{"formula": "hexagonal LaNiGa", "sg": "No. 194", "case": "neutral gallium vacancy, 24-atom host supercell", "xc": "r2SCAN+rVV10", "density of electronic states g(E) within roughly 0.4 eV on either side of the Fermi level [states/eV per atom]": 0.882}
{"formula": "rhombohedral Li2PdTeO6", "sg": "No. 146", "xc": "HSE06", "computed width of the largest electronic gap close to E_F [eV]": 3.828, "computed ε(lowest unoccupied) − ε(highest occupied) [eV]": 3.828}
{"formula": "(100) tetragonal LaRuNAs surface", "sg": "No. 129", "case": "4.0-Å-thick slab", "xc": "PBEsol", "surface energy γ [J/m2]": 1.23}
{"formula": "trigonal HgZnSeTe", "sg": "No. 156", "case": "neutral zinc vacancy (next to 3 Se and 1 Te), 32-atom supercell, elemental reference states", "xc": "r²SCAN", "E_f [eV]": 2.37}